Ba₃Zn₂Sn₂ in No. 12, Y-on-Ba substitution (8-fold site), 1-in-12 replacement by PBEsol => ΔE_sub 0.10 eV
Rh6B2Sn3Bi2 in P-62m, Fe substituting for Rh, 1 in 12 by HSE06 (remark: doubtful: it includes the strain energy of another functional's geometry) => ΔE_sub 2.78 eV
Na₂CdSTe in No. 156, Zn-on-Cd substitution, 1-in-9 replacement by r2SCAN => ΔE_sub 0.04 eV
Cs₂InBiI₆ in No. 148, Pb-on-Bi substitution, 1-in-4 replacement by LDA (remark: doubtful: it includes the strain energy of another functional's geometry) => ΔE_sub -0.69 eV
La₃ScO₆ in No. 36, P-on-O substitution (site 1 of 4), 1-in-24 replacement by r2SCAN+D3(BJ)-ATM => ΔE_sub 7.00 eV
Sc2Pd5Al in Pbam, La substituting for Sc, 1 in 8 by MS1 (remark: doubtful: it includes the strain energy of another functional's geometry) => ΔE_sub 1.32 eV
Pt₄CuAl₃ in No. 12, Ga-on-Al substitution (next to 4 Al and 8 Pt), 1-in-12 replacement by PBEsol => ΔE_sub 0.92 eV
Ag₂CdSnTe₄ in No. 121, Se-on-Te substitution, 1-in-16 replacement by HSE06 (remark: doubtful: it includes the strain energy of another functional's geometry) => ΔE_sub -0.16 eV